Simulation summary

Crystal	Case	Theory	Remark	Bulk-referenced ionization potential (average of the two surfaces) [eV]
freestanding (-111)-oriented monoclinic ZrO2 (P21/c) thin film with a thickness of 5 cation layers	2 F in place of one O, substitution density 1 per 44 Å² on each surface	one-shot HSE06 on r2SCAN+rVV10 orbitals and geometries	this method missed its lab check; the k-mesh can miss a band edge	8.07
freestanding (001)-oriented tetragonal HfO2 (P42/nmc) thin film with a thickness of 6 cation layers	indices for (a, b, c) = (3.6, 3.6, 5.2) Å, 2 NH3(ads) per 25 Å² on each side	HSE06 on r2SCAN+rVV10 geometries	this method missed its lab check; it may have no barrier to the lower form; sensitive to the arrangement of H; only metastable; the k-mesh can miss a band edge	5.29
a free-standing (110) film of 8 cation layers cut from polar orthorhombic (Pca21) Hf0.5Zr0.5O2	polar axis c, Hf and Zr in alternate planes, with 1 HCl taken up on each face per 37 Å² cell	one-shot HSE06 on r2SCAN+rVV10 orbitals and geometries	this method missed its lab check; sensitive to the arrangement of H; the k-mesh can miss a band edge	8.87
substrate-free TiO2 film (tetragonal rutile, P42/mnm) with (110) orientation and 4 layers of cations	uncapped, lattice free to relax in plane, pre-relaxation areas	HSE06 on r2SCAN+rVV10 geometries	this method missed its lab check; the k-mesh can miss a band edge	8.20
a free-standing (11-20) film of 10 cation layers cut from wurtzite (P63mc) AlN	with 3 H2O taken up on each face per 27 Å² cell	one-shot HSE06 on r2SCAN+rVV10 orbitals and geometries	this method missed its lab check; sensitive to the arrangement of H; the k-mesh can miss a band edge	6.77